DFT results

[transition-state theory on RPBE with PBEsol's prefactor] a single Cu adatom at a B step (with a triangular microfacet), with Ru in every second site of its edge, of Cu(111) (remark: the same calculation in r2SCAN+rVV10 missed its lab check on barriers; the added element's arrangement is assumed): hopping rate per path for step descent at 25 °C = 2e+08 s⁻¹, hopping rate per path for step descent at 100 °C = 1.3e+09 s⁻¹, hopping rate per path for step descent at 250 °C = 1.1e+10 s⁻¹, hopping rate per path for step descent at 400 °C = 3.5e+10 s⁻¹
[transition-state theory on PBEsol] single Rh adatom at an A-type step on Rh(111) with Sn in every other edge site (remark: the same calculation in r2SCAN+rVV10 missed its lab check on barriers; the added element's arrangement is assumed): hopping rate per path for step descent at 25 °C = 2.8e-05 s⁻¹, hopping rate per path for step descent at 100 °C = 0.071 s⁻¹, hopping rate per path for step descent at 250 °C = 540 s⁻¹, hopping rate per path for step descent at 400 °C = 76000 s⁻¹
[transition-state theory on PBEsol with r²SCAN+rVV10's prefactor] Mo/Mo(110), single adatom at a close-packed step with alternating Mo and Bi edge atoms (remark: the same calculation in r2SCAN+rVV10 missed its lab check on barriers; the adatom is metastable, as it's lower once it enters or rearranges the surface; the added element's arrangement is assumed): hopping rate per path for step descent at 25 °C = 2.4e-28 s⁻¹, hopping rate per path for step descent at 100 °C = 3.5e-20 s⁻¹, hopping rate per path for step descent at 250 °C = 7.2e-11 s⁻¹, hopping rate per path for step descent at 400 °C = 1e-05 s⁻¹
[transition-state theory on RPBE with PBEsol's prefactor] a single Ru adatom at an A step (with a square microfacet), with Sb in every third site of its edge, of Ru(0001) (remark: the same calculation in r2SCAN+rVV10 missed its lab check on barriers; the adatom is metastable, as it's lower once it enters or rearranges the surface; functionals disagree on its spin; the added element's arrangement is assumed): hopping rate per path for step descent at 25 °C = 0.13 s⁻¹, hopping rate per path for step descent at 100 °C = 67 s⁻¹, hopping rate per path for step descent at 250 °C = 84000 s⁻¹, hopping rate per path for step descent at 400 °C = 4.4e+06 s⁻¹